{"compound": "amorphous Al2O3 with 7.2 OH per nm²", "system": "surface Al atom (bonded to 5 O, and to O of the adsorbate; 1.9 Å below the adsorbate-free surface's top heavy atom) beside intact adsorbed SiMe3(OMe), coverage 0.90 per nm²", "method": "PBEsol ΔSCF on r2SCAN+rVV10 geometries", "remark": "its lab check passed, but had no case like this; one small patch, and a learned potential made the glass; the surface is metastable, as it has a lower form; its calibration, in a metal, may not carry over", "Al 2p3/2 XPS binding energy referred to the vacuum level of the surface before adsorption and calibrated to a single measured peak [eV]": 79.63}